Computed values

At the rSCAN level, orthorhombic ordered Zr₀.₂₅Hf₀.₇₅O₂ (C222) shows an effective mass of electrons of 0.66 m_e. According to PBEsol, trigonal Cl₁₂PtRb₄Ti (P3̄m1) has an effective mass of electrons of 1.08 m_e. At the PBE level, HgZnSSe (R3m) (remark: doubtful: the gap is so narrow that the bands may be inverted) shows an effective mass of electrons of 0.03 m_e. At the LDA level, Zn5S3Se2 (R3m) (+1.2% uniaxial strain along [1-100]) shows an effective mass of electrons of 0.14 m_e. At the AM05 level, Li6PAs (P-6m2) (+4.5% biaxial strain in the (10-10) plane, other dimensions held) shows an effective mass of electrons of 0.30 m_e. According to PBE+D3(BJ), rhombohedral ClLiPY (R3m) (+2.25% biaxial strain in the (0001) plane, other dimensions held) has an effective mass of electrons of 0.88 m_e. According to PBEsol, orthorhombic AlGaMgO₄ (Imma) (+3% biaxial strain in the (001) plane, other dimensions held) has an effective mass of electrons of 0.31 m_e. According to PBE+D3(BJ), rhombohedral GeMg₂O₆Sn (R3) (+2% biaxial strain in the (11-20) plane) has an effective mass of electrons of 0.30 m_e.